Calculated properties

Calculations on the H_i–Al_Sc center in cubic scandium(III) oxide (Ia-3) (charge +1, on the Sc site with 6 O at 2.12 Å) with r²SCAN (remark: such values missed their lab check, which had only other elements) yield an initial-state Sc 2p binding-energy shift from the perfect crystal (one atom 4.0 Å from the defect's centre) of 0.18 eV.
Calculations on the reaction of H3PO4 with InCl2(H2O)–NHIn(OH)2(H2O) (model compound for InN) that cleaves the In–N linkage in aqueous solution (3 further explicit waters, etchant at 1 mol/L, a path on which the metal first binds the new group) with B3LYP-D4/C-PCM (remark: this method missed its lab check; the metal has fewer neighbors than in many solids, so may react far more easily than its film; the metal may hold too few waters; ωB97M-V's barriers on metals are below measured ones; forms with a further bridge, which can be much lower, were left out) yield a Gibbs energy rise at 25 °C (between the two points that set ωB97M-V's barrier) of 76.6 kJ/mol.
Calculations on the reaction AlH3(N(CH3)3)* → AlH3* + N(CH3)3* on Al-terminated θ-CuAl2(001) precovered with 2.2 Me-amd per nm² (1.83 nm² cell, Me-amd: N,N'-dimethylacetamidinate) with RPBE//rev-vdW-DF2 (remark: the layer has a lower arrangement that the search missed; the layer rearranges into a higher form than its reference, and a lower one may exist; no saddle, and the path may rise further) yield an energy of the proposed path's top relative to the gas-phase reactant of 1.64 eV.
Calculations on the reaction C2H4(g) → C2H4* (addition to dangling bonds; one C atom bonds to each site) at the two atoms of one dimer (bare C and bare C) on otherwise H-covered diamond(001)-2×1 (1.01 nm² cell) with transition-state theory on r²SCAN+rVV10 (remark: this method missed its lab check on barriers) yield a log10 of the rate of crossing the barrier in s⁻¹ (from the gas at 1 Torr, per free site, 700 °C) of -5.4, a log10 of the rate of crossing the barrier in s⁻¹ (from the gas at 1 Torr, per free site, 900 °C) of -4.1 and a log10 of the rate of crossing the barrier in s⁻¹ (from the gas at 1 Torr, per free site, 1100 °C) of -3.1.
Calculations on an ordered monolayer of the aminosilane C12H29NSi (O-H* + R-SiMe2(NMe2) → O-SiMe2R* + HNMe2, R = octyl) on hydroxylated (-111) surface of monoclinic HfO2, with 2.3 terminal and 2.3 bridging OH per square nanometre (2.29 molecules per nm², 1 per cell) with rev-vdW-DF2 yield a number of gauche bonds in the tails of 0 per cell, a mean number of bonds to the surface of 1 per molecule and a bond length from the molecule's Si to the surface's O of 1.66 Å.
With binary-encounter-Bethe (BEB) theory on G0W0 levels//ωB97X-D3(BJ), we obtain for gaseous HfMe4 (name: tetramethylhafnium) (remark: not checked against measurements) a peak total electron-impact ionization cross section of 18.8 Å² and an electron energy at the peak of the ionization cross section of 68 eV.
Calculations on the v_O defect in cubic cerium(IV) oxide (charge +2) with r²SCAN yield a Bader charge of O (mean over 6 atoms 2.5 Å from the defect's centre) of -1.22 e, a Bader charge of Ce (mean over 4 atoms 2.5 Å from the defect's centre) of 2.37 e, a Bader charge of O (mean over 6 atoms 3.9 Å from the defect's centre) of -1.19 e and a Bader charge of Ce (mean over 8 atoms 4.5 Å from the defect's centre) of 2.40 e.
With harmonic transition-state theory on rev-vdW-DF2, we obtain for CHC_ads → C2_ads + H_ads on aluminum-terminated Ni2Al3(10-11) (remark: this method missed its lab check on barriers) a log10 of the forward rate constant in s⁻¹ (200 °C) of 3.2, a log10 of the forward rate constant in s⁻¹ (300 °C) of 5.0, a log10 of the forward rate constant in s⁻¹ (400 °C) of 6.2 and a log10 of the backward rate constant in s⁻¹ (300 °C, per site at unit coverages) of 6.7.
Calculations on N2 on the Si-terminated (10-12) surface of NbSi2 precovered with 5.9 N/nm² (1.53 nm² cell) with r²SCAN+rVV10//rev-vdW-DF2 (remark: the same calculation in rev-vdW-DF2 missed its lab check on clean surfaces; the surface itself rearranges; the layer rearranges into a lower form than its reference) yield an adsorption energy (negative if bound) of -0.36 eV and a change in adsorption energy from the clean surface (positive if weaker) of 0.09 eV.
Calculations on a Ga atom (neighbours O at 1.89, 1.89, 1.91 and 1.99 Å; H at 1.86 Å; nearest metal In at 3.10 Å; 1.86 Å from the defect) at an O vacancy holding two H (charge +2; as one H on metal and a hydroxyl; the missing O was bonded to 3 In and 1 Ga; nearest metals Ga at 2.0 Å, In at 2.1 Å, In at 2.2 Å, In at 2.4 Å and In at 3.6 Å) in amorphous In-Ga-O with In:Ga = 3:1 with LAK ΔSCF on r²SCAN geometries (remark: not checked against measurements; a learned potential made the glass; without the cell's charged background, about 0.2 eV higher per unit of positive charge) yield a core-level Ga 2p binding-energy shift (relative to its element's mean in the defect-free film) of 0.30 eV.
With PBEsol on r²SCAN geometries, we obtain for an O vacancy (1.9 Å into the amorphous SiO2 from the electrode's outer plane; nearest its centre are Si at 1.2 Å, Ti at 1.9 Å and O at 2.4 Å) in a stack of amorphous SiO2 sandwiched between TiN(001) electrodes with 1.7 additional O atoms/nm² (remark: atoms' shifts narrowly missed their lab check; one small model of the interface) an initial-state Si 2p binding-energy shift caused by the defect (one atom 3.7 Å from the defect's centre) of -0.07 eV, an initial-state Ti 2p binding-energy shift caused by the defect (one atom 3.8 Å from the defect's centre) of 0.02 eV and an initial-state Si 2p binding-energy shift caused by the defect (one atom 3.8 Å from the defect's centre) of -0.15 eV.
Calculations on an O atom (bonded to 2 Ga and 1 Zn; 3.75 Å from the defect) at an O vacancy with one H 2.2 Å away (charge -1; as H on metal; the missing O was bonded to 1 Ga and 3 Zn; the metals nearest to the vacant site are Zn at 1.5 Å, Zn at 1.9 Å, Zn at 2.1 Å, Ga at 2.3 Å and Ga at 3.4 Å) in amorphous Ga-Zn-O with Ga:Zn = 1:1 with r²SCAN (remark: such values missed their lab check; a learned potential made the glass; the structure isn't a minimum in HSE06; metals trap two of the electrons) yield a quadrupole coupling C_Q of ¹⁷O of 5.71 MHz and a field-gradient asymmetry η of 0.13.
With GGA-PBEsol, we obtain for antisite disorder in Al2La (Fd-3m) (long-range order parameter 0.76, where 1 is ordered and 0 random) (remark: from only two cells; the lattice partly rebuilt itself on relaxing) a density of 4.73 g/cm³ and a volume change from the perfect crystal with as many sites (uncertain by 0.5 points or more) of 3.5 %.
Calculations on the gas-phase reaction Ru(cyclo[CHCHCHCHN])(EtCp) + SiH(OSiH3)3 → RuH(cyclo[CHCHCHCHN]) + Si(OSiH3)3(cyclo[C(CH2CH3)CHCHCHCH]) (second reactant: a molecular model of a hydride; surface modeled: silica) with PW6B95-D3(BJ)//ωB97X-D3(BJ) (remark: not checked against measurements) yield a transition-state enthalpy at 298 K (relative to the separated reactants, singlet path, step 1 of 2) of 75.8 kJ/mol.
Calculations on silicon oxidation by aqueous H2O2 in the cluster approximation (Si-Si bond of SiH(SiH3)2-SiH3) (no further explicit waters, etchant at 1 mol/L, one-step oxidation) with LC-ωPBE-D3(BJ)/SMD//B3LYP-D4 (remark: this method missed its lab check) yield a Gibbs energy of the reactant complex relative to the separated reactants (25 °C) of 24.7 kJ/mol, a Gibbs energy of the transition state relative to the separated reactants (2 Si-O bonds form, Si-Si breaks and O-O breaks, 25 °C) of 176.1 kJ/mol and a Gibbs energy of the product complex relative to the separated reactants (25 °C) of -452.3 kJ/mol.
Calculations on an O atom (bonded to 1 In and 2 Ga; 3.09 Å from the defect) at an O vacancy holding one H (charge -1; as H on metal; the missing O was bonded to 2 In and 1 Ga; nearest metals In at 1.6 Å, Ga at 1.8 Å, In at 2.5 Å, Ga at 3.1 Å and Ga at 3.3 Å) in amorphous In-Ga-O with In:Ga = 1:2 with r²SCAN (remark: such values missed their lab check; a learned potential made the glass; metals trap two of the electrons, and in HSE06 such forms are almost never as stable as charge +1) yield a quadrupole coupling C_Q of ¹⁷O of 4.42 MHz and a field-gradient asymmetry η of 0.76.